FeB-type titanium monosilicide (space group Pnma, #62), (001) surface plane, 9.9 Å film
functional: DFT-PBEsol
work function φ: 4.14 eV

Ag (silver), (0001) film, about 12 Å thick
functional: DFT-PBE
work function φ: 4.45 eV

Fe2Co2NiPt3 (space group I4mm, #107)
functional: DFT-PBEsol
density of states N(E) averaged over approximately EF ± 0.4 eV: 1.108 states/eV per atom
spin polarization near the Fermi level: -41.36 %
highest spin moment of any atom: 2.712 μB
energy of mixing ΔE_mix (reference states: FeCoNi2 and FeCoPt2, both in space group P4mm): -3.616 meV per atom

Pb6SeS2Te3 (space group Cm)
functional: DFT (LDA)
hole effective mass (harmonic mean over directions): 0.165 m_e

Ni3Zn2Sn2 (space group C2/m), (001) surface, 9.4 Å film
functional: DFT-PBEsol
density of states N(E) averaged over approximately EF ± 0.2 eV: 0.548 states/eV per atom

BaTiO3 (barium titanate) (space group Pm, #6), neutral O vacancy defect (Vac_O) (next to 2 Ti), 30-atom cell
functional: hybrid DFT (HSE06)
remark: doubtful
M_tot per cell: 2 μB

In2AlNP2 (space group P3m1, #156), (11-20) surface plane, 7.7 Å film
functional: HSEsol
calculated band-gap energy: 1.60 eV

rhombohedral perovskite lanthanum gallate, (11-20) surface plane, 11.1 Å film
functional: MACE-MPA-0 (machine-learned potential)
specific surface energy: 0.96 J m-2